Within r²SCAN+rVV10, a two-dimensional structure of HfTaS2TeSe (remark: doubtful: it includes the strain energy of another functional's geometry) is found to have a mixing enthalpy ΔH_mix with respect to HfTaS2Se2 and HfTaS2Te2 in the same 2D structure of 1.145 meV atom⁻¹.